Crystal	Space group	Theory	Isochoric specific heat capacity (298 K) [J/g·K]
Co2SiO4	Fd-3m	r²SCAN+U	0.588
alpha-lead orthovanadate	-	r2SCAN	0.301
cubic thulium oxide	-	r2SCAN	0.260
orthorhombic InLaS<sub>3</sub>	Pnma	r2SCAN	0.332